DFT results

Crystal  Space group  Functional  Electronic permittivity by r2SCAN
MgO6Pb2Te  R-3  r2SCAN  5.07
AgK2P  Cmcm  r2SCAN  5.96